First-principles data

At the r2SCAN meta-GGA level, the Si<sub>C</sub> defect in trigonal Mo<sub>3</sub>TaCN<sub>3</sub> in P3m1, No. 156 (1 in every 4 substituted) (remark: doubtful: the average over energy may be far from the value at the Fermi level itself, and can even change the other way) shows a DOS within ~0.4 eV of E<sub>F</sub> of 0.316 states/eV per atom.

Experimentally, K0.5Na0.5NbO3 (alloy, Amm2) has a density of 4.46 g/cm³ (hot-pressed, dense ceramic). According to HSE06 hybrid DFT, tetragonal ordered K<sub>0.5</sub>Na<sub>0.5</sub>NbO<sub>3</sub> in P4/mmm, No. 123 has a unit-cell edge length a of 5.594 Å, a unit cell dimension c of 3.954 Å, a calculated density of 4.615 g/cm3, a nearest-neighbor distance averaged over all atoms of 2.140 Å and an avg. distance from Nb to its 6 NNs of 1.978 Å.

According to r²SCAN+rVV10, rhombohedral Sn<sub>2</sub>CaP<sub>2</sub> in R-3m, No. 166 (remark: doubtful) has a n(589 nm) of 4.285.

At the r2SCAN meta-GGA level, the Rh<sub>Cu</sub> defect in tetragonal CuCaO<sub>2</sub> in P4/mmm, No. 123 (1 in every 8 substituted) (remark: doubtful) shows a DOS within ~0.4 eV of E<sub>F</sub> of 0.149 states/eV per atom, a spin polarization near E<sub>F</sub> of -58.63 % and a total spin moment per cell of 2.041 μB.

At the HSE06 hybrid DFT level, the (001) surface of BeP2 in P41212 (17.0 Å film) shows a computed min. direct gap of 2.283 eV.

At the r²SCAN+D3(BJ) level, trigonal Ta<sub>2</sub>Hf<sub>2</sub>CN<sub>3</sub> (11-20) in P-3m1, No. 164 (7.7 Å thick film) shows a WF of 4.25 eV.

At the TM level, the neutral v<sub>V</sub> defect (site 2 of 3) in trigonal Mo<sub>2</sub>V<sub>3</sub>ZrN<sub>6</sub> in P3m1, No. 156 (48-atom simulation cell) shows a DOS within ~0.4 eV of E<sub>F</sub> of 0.519 states/eV per atom.

According to r2SCAN meta-GGA, the Cl<sub>O</sub> defect in rhombohedral CrScSr<sub>3</sub>O<sub>6</sub> in R-3c, No. 167 (1 in every 24 substituted) (remark: not the ground state) has a total spin moment per cell of 11 μB and a maximum atom-resolved spin moment of 2.480 μB.